Calculated properties

Ir growth on Ir(111) by thermal ALD, half-cycle A: Ir(CH2CHCH2)(CO)3, half-cycle B: N2O (doses: 10 Pa for 2 s then 100 Pa for 10 s, with 5 s purges) was studied in a mean-field microkinetic model on optB88-vdW//rev-vdW-DF2 (worse than guessing on published processes) (remark: this model missed its lab check; the model has no sink for the precursor's carbon, so any that stays limits growth; unlimited, CVD-like growth from an endless supply of gas, with solid C favoured; not yet steady), where its net Ir atom uptake per ALD cycle at 100 °C equals 0.38 atoms/nm².